DFT results

r²SCAN run on orthorhombic TaCo5 (Cmmm) finished: ω_p = 3.92 eV, rms band velocity at the Fermi level = 3.49 ×10⁵ m/s, resistivity–mean free path product (ρλ) = 12.9 ×10⁻¹⁶ Ω m², smallest intraband plasma frequency = 2.82 eV, plasma frequency along the direction where it is highest = 4.62 eV, ρ_0λ along the best axis = 9.67 ×10⁻¹⁶ Ω m²
r²SCAN run on Y2ScMg3 (P4/mmm) finished: ω_p = 3.56 eV, rms band velocity at the Fermi level = 3.80 ×10⁵ m/s, resistivity–mean free path product (ρλ) = 16.3 ×10⁻¹⁶ Ω m², smallest intraband plasma frequency = 3.55 eV, plasma frequency along the direction where it is highest = 3.57 eV, ρ_0λ along the best axis = 16.3 ×10⁻¹⁶ Ω m²
r²SCAN run on Ba4MgAg (P4/mmm) finished: ω_p = 2.41 eV, rms band velocity at the Fermi level = 3.56 ×10⁵ m/s, resistivity–mean free path product (ρλ) = 32.0 ×10⁻¹⁶ Ω m², smallest intraband plasma frequency = 1.11 eV, plasma frequency along the direction where it is highest = 2.85 eV, ρ_0λ along the best axis = 23.1 ×10⁻¹⁶ Ω m²
r²SCAN run on hexagonal SnNbSe2 (P63/mmc) finished: ω_p = 3.90 eV, rms band velocity at the Fermi level = 6.76 ×10⁵ m/s, resistivity–mean free path product (ρλ) = 26.2 ×10⁻¹⁶ Ω m², plasma frequency along the direction where it is highest = 4.53 eV, ρ_0λ along the best axis = 20.0 ×10⁻¹⁶ Ω m²
r²SCAN run on rhombohedral Ba2PdGaAl6 (R-3m) finished: ω_p = 3.59 eV, rms band velocity at the Fermi level = 6.39 ×10⁵ m/s, resistivity–mean free path product (ρλ) = 26.9 ×10⁻¹⁶ Ω m², smallest intraband plasma frequency = 3.20 eV, plasma frequency along the direction where it is highest = 4.27 eV, ρ_0λ along the best axis = 20.0 ×10⁻¹⁶ Ω m²
r²SCAN run on monoclinic NiPt8Au2 (C2/m) finished: ω_p = 3.58 eV, rms band velocity at the Fermi level = 2.82 ×10⁵ m/s, resistivity–mean free path product (ρλ) = 13.0 ×10⁻¹⁶ Ω m², smallest intraband plasma frequency = 3.11 eV, plasma frequency along the direction where it is highest = 3.89 eV, ρ_0λ along the best axis = 10.9 ×10⁻¹⁶ Ω m²
r²SCAN run on orthorhombic Nb12WSn3 (Pmmm) finished: ω_p = 2.70 eV, rms band velocity at the Fermi level = 2.48 ×10⁵ m/s, resistivity–mean free path product (ρλ) = 18.3 ×10⁻¹⁶ Ω m², smallest intraband plasma frequency = 2.52 eV, plasma frequency along the direction where it is highest = 2.87 eV, ρ_0λ along the best axis = 17.7 ×10⁻¹⁶ Ω m²
r²SCAN run on monoclinic La2Mg3Ni2Ga (Cm) finished: ω_p = 2.53 eV, rms band velocity at the Fermi level = 3.49 ×10⁵ m/s, resistivity–mean free path product (ρλ) = 28.7 ×10⁻¹⁶ Ω m², smallest intraband plasma frequency = 1.81 eV, plasma frequency along the direction where it is highest = 3.37 eV, ρ_0λ along the best axis = 17.6 ×10⁻¹⁶ Ω m²